First-principles data

Task: estimate the PBEsol+DMFT result for a thin (110)-oriented layer of I$_{3}$InMn (ca. 8 Å thick, in the ordered crystal's own setting, outermost I sites occupied by Cl).
Answer: largest persistent d-electron local moment in the paramagnet 4.837 μB and largest equal-time local magnetic moment of any d shell 4.854 μB

Task: estimate the PBEsol+DMFT result for CaFe$_{2}$Si$_{2}$ (space group I4/mmm).
Answer: largest persistent d-electron local moment in the paramagnet 1.161 μB and largest equal-time local magnetic moment of any d shell 2.017 μB

Task: estimate the PBEsol+DMFT result for Ba2MnB2O6 (space group C2/m) (remark: not the ground state).
Answer: largest persistent d-electron local moment in the paramagnet 4.860 μB and largest equal-time local magnetic moment of any d shell 4.874 μB

Task: estimate the PBEsol+DMFT result for Cr$_{2}$Fe$_{5}$ (space group I4/mmm).
Answer: largest persistent d-electron local moment in the paramagnet 1.799 μB and largest equal-time local magnetic moment of any d shell 2.344 μB